HSE06 predicts that Br8KPu3 (Pm-3m) has a theoretical energy gap for one spin direction of 5.07 eV. HSE06 gives CoCrO6Pt (C2/c) a theoretical energy gap for one spin direction of 4.20 eV. HSE06 predicts that Ag2Pt3O8 (C2/m) has a theoretical energy gap for one spin direction of 3.20 eV. HSE06 gives Ga2I8Na (C2/m) a theoretical energy gap for one spin direction of 2.82 eV.